tetragonal Tl2AlInSe4 [I-42m]
functional: LDA (VWN)
remark: doubtful: it includes the strain energy of another functional's geometry
energy relative to the composition-weighted average of TlInSe2 and TlAlSe2 in their I4/mcm forms: 3.151 meV atom⁻¹